At the LDA on r²SCAN+rVV10 geometries level, a free-standing (110) film of 12 cation layers cut from anatase (I41/amd) TiO2 (with 1 H2O taken up on each face per 25 Å² cell) (remark: the same calculation in r2SCAN+rVV10 missed its lab check) shows a surface energy (mean of both faces, relative to the crystal and free H2O at 0 K) of 0.27 J/m² and a binding energy per adsorbed H2O relative to the pristine film (negative for favorable binding) of -1.831 eV.